Calculated properties

## tetragonal TiTa4Co5 in P4/mmm
HSE12s results
calculated E_gap: 0.00 eV

## orthorhombic PbCu2TiS4 in I222, P = 3 GPa
HSE06 hybrid DFT results
calculated E_gap: 0.89 eV

## tetragonal CsBH2F2 in P-4m2, Pmm2 ordering, 67% unlike pairs
DFT (PBEsol) results
direction-averaged optical dielectric constant: 2.128
long-wavelength index of refraction (isotropic average): 1.459
Δn (ne − no): -0.004

## Ti5Mo4 in P-3m1, +1.2% biaxial strain in the (10-10) plane
HSE06 hybrid DFT results
cell volume per atom: 16.2 Å^3/atom

## rhombohedral Fe2Co2Pd3 in R3m, +2.4% biaxial strain in (0001), no Poisson relaxation
r2SCAN meta-GGA results
DOS near EF (about ±0.2 eV): 0.599 states/eV per atom
spin polarization near the Fermi level: -50.64 %
maximum spin magnetic moment on a single atom: 3.229 Bohr magnetons
energy relative to the unstrained structure: 17.54 meV atom⁻¹
⟨σ∥⟩ (tension positive): 8.280 GPa

## orthorhombic ordered PbSe0.5Te0.5 in Imma
GAM results
cell volume per atom: 35.6 Å^3/atom

## tetragonal GdSn3 in P4/mmm, uniaxial strain ε = -0.5% along [110]
DFT (PBEsol) results
DOS near EF (about ±0.4 eV): 0.861 states/eV per atom
maximum spin magnetic moment on a single atom: 6.955 Bohr magnetons
energy relative to the unstrained structure: 0.097 meV atom⁻¹
applied uniaxial stress (σ > 0 for tension): -0.337 GPa

## tetragonal Ir2Ni4In2C in P4/mmm
rSCAN results
DOS near EF (about ±0.2 eV): 0.382 states/eV per atom